Computed values

According to vdW-DF2, NO on Ir(111) with one fcc-hollow O per four surface Ir atoms in a (2×2) arrangement (coverage 0.98 per nm², intact) has a shortest N-Ir bond length between adsorbate and surface of 1.80 angstrom.